According to PBEsol, a neutral Cs vacancy in beta-CsBiS2 in P21/c (32-atom cell, from the pure elements) has a formation enthalpy of 3.41 eV. At the r2SCAN level, a neutral vacancy on the Ag sublattice in BaAgAuSnSe4 in C2 (pure-element reservoirs, 32-atom supercell) shows a formation enthalpy of 0.56 eV. According to PET-OMat-S (machine-learned potential), a neutral Zn antisite on the Ti site in TiCoNiZn in F-43m (pure-element reservoirs, 32-atom supercell) has a formation enthalpy of 0.88 eV. According to GAM, a neutral vacancy on the Pt sublattice in a sheet of AcPtI (pure-element reservoirs, 24-atom supercell) (remark: doubtful: it includes the strain energy of another functional's geometry) has a formation enthalpy of 0.35 eV. According to PBEsol, a neutral Pb antisite on the Li site (site 2 of 2) in Li2CaPbCl6 in R3 (pure-element reservoirs, 30-atom supercell) has a formation enthalpy of 3.58 eV. At the PBEsol level, a neutral O vacancy (6-fold site) in Na2TlFeO4 in P2/m (32-atom cell, from the pure elements) shows a formation enthalpy of 2.03 eV. At the MACE-MPA-0 (machine-learned potential) level, a neutral Nb-on-Al antisite in NbCo9Al2 in P4/mmm (48-atom cell, from the pure elements) shows a formation enthalpy of 0.18 eV. According to MACE-MPA-0 (machine-learned potential), a neutral Se vacancy (site 3 of 3) in Cd7Se5Te2 in I-4m2 (28-atom cell, from the pure elements) has a formation enthalpy of 2.20 eV. At the r²SCAN+SOC level, a neutral vacancy on the Ti sublattice (8-fold site) in Ti5Pt3 in P6_3/mcm (supercell size: 32 atoms, chemical potential limit: Ti-rich) (remark: doubtful: it includes the strain energy of another functional's geometry) shows a formation enthalpy of 1.67 eV. According to r²SCAN+D3(BJ)+SOC, a neutral C interstitial in W3GaAl3Ge2 in C2 (pure-element reservoirs, 27-atom supercell) (remark: doubtful: it includes the strain energy of another functional's geometry) has a formation enthalpy of 2.17 eV. According to vdW-DF-cx, a neutral Mn-on-Pd antisite (site 3 of 3) in MnPd5 in Amm2 (36-atom cell, Pd-rich) (remark: doubtful: it includes the strain energy of another functional's geometry) has a formation enthalpy of 0.21 eV. At the PBEsol level, a neutral Ni interstitial in Y3NiAl3 in P-1 (pure-element reservoirs, 28-atom supercell) (remark: doubtful: it relaxed to a cell whose proportions differ from the given one's by over 8%) shows a formation enthalpy of -0.22 eV. At the PET-OMat-S (machine-learned potential) level, a neutral vacancy on the N sublattice (next to 3 Mo and 3 W) in Ta2W2MoN5 in P-6m2 (pure-element reservoirs, 40-atom supercell) shows a formation enthalpy of 0.29 eV. According to r2SCAN, a neutral Ta interstitial in ordered LaTa0.5Nb0.5O4 in C2 (pure-element reservoirs, 24-atom supercell) has a formation enthalpy of 4.18 eV. At the HSE06 level, a neutral P interstitial in In5GaP4Sb2 in C222 (pure-element reservoirs, 24-atom supercell) (remark: doubtful: it includes the strain energy of another functional's geometry) shows a formation enthalpy of 2.86 eV. At the BLYP level, a neutral H interstitial in Ti2NiAl in P4/mmm (pure-element reservoirs, 32-atom supercell) (remark: doubtful: it includes the strain energy of another functional's geometry) shows a formation enthalpy of -0.03 eV. At the PBEsol level, a neutral Y antisite on the Sc site in YScPd2 in Fm-3m (pure-element reservoirs, 32-atom supercell) shows a formation enthalpy of 0.02 eV. According to OFR2, a neutral vacancy on the Bi sublattice in Sc6PtBi2 in P31m (pure-element reservoirs, 27-atom supercell) (remark: doubtful: it includes the strain energy of another functional's geometry) has a formation enthalpy of 3.40 eV. According to r²SCAN+D4, a neutral Zn vacancy (site 5 of 5) in Hg2Zn5Se2Te5 in P1 (28-atom cell, from the pure elements) has a formation enthalpy of 2.56 eV. According to r²SCAN+D3(BJ), a neutral Ge antisite on the P site in AuGeP2 in I-42d (pure-element reservoirs, 32-atom supercell) (remark: doubtful: it includes the strain energy of another functional's geometry) has a formation enthalpy of 0.22 eV. At the PBEsol level, a neutral Al interstitial in CoPt2Al4 in R-3m (pure-element reservoirs, 28-atom supercell) shows a formation enthalpy of 1.56 eV. According to r²SCAN+rVV10, a neutral vacancy on the Pt sublattice (5-fold site) in Y2CrPt3Si4 in P-4m2 (pure-element reservoirs, 30-atom supercell) has a formation enthalpy of 3.00 eV. At the r2SCAN level, a neutral C interstitial in ZrCr6P4 in P-6m2 (33-atom cell, from the pure elements) (remark: doubtful: the cells may be in different spin or electronic states, so their differences needn't come from the stated change) shows a formation enthalpy of -0.33 eV. According to HSE06, a neutral vacancy on the S sublattice (next to 3 Mn) in Mn2SnS6 in C2/m (pure-element reservoirs, 27-atom supercell) (remark: doubtful: it includes the strain energy of another functional's geometry) has a formation enthalpy of 0.19 eV. According to r2SCAN, a neutral Cu interstitial in Mg3Zn4S5Se2 in R3m (pure-element reservoirs, 42-atom supercell) has a formation enthalpy of 3.13 eV. At the PET-OMAD-S (machine-learned potential) level, a neutral Mo antisite on the Ti site (next to 4 Mo, 6 Si and 2 Ti) in Ti2TaMoSi4 in Pmm2 (pure-element reservoirs, 32-atom supercell) shows a formation enthalpy of 0.94 eV. According to HSE06, a neutral Pt antisite on the Ru site (next to 6 Pt and 6 Ru) in Ru5Pt3 in Cmm2 (supercell size: 32 atoms, chemical potential limit: Ru-rich) (remark: doubtful: it includes the strain energy of another functional's geometry) has a formation enthalpy of 0.03 eV. At the r2SCAN level, a neutral vacancy on the Mo sublattice (next to 5 S and 1 Se) in NbMo3S7Se in Cm (pure-element reservoirs, 24-atom supercell) (remark: doubtful: it includes the strain energy of another functional's geometry) shows a formation enthalpy of 6.06 eV. According to SevenNet-0 (machine-learned potential), a neutral vacancy on the Pt sublattice (next to 6 Au and 6 Pt) in Pt3Au2 in P-3m1 (supercell size: 35 atoms, chemical potential limit: Au-rich) has a formation enthalpy of 0.76 eV. At the HSE06 level, a neutral O vacancy in Sc3GaO in P63/mmc (30-atom cell, from the pure elements) (remark: doubtful: it includes the strain energy of another functional's geometry) shows a formation enthalpy of 6.20 eV. According to rev-vdW-DF2, a neutral In antisite on the Ta site in Ta3In in Pm-3n (supercell size: 32 atoms, chemical potential limit: Ta-rich) (remark: doubtful: it includes the strain energy of another functional's geometry) has a formation enthalpy of -0.43 eV. At the PBEsol level, a neutral vacancy on the Se sublattice (site 2 of 3) in WSn3S5Se3 in Cm (pure-element reservoirs, 24-atom supercell) shows a formation enthalpy of -0.37 eV.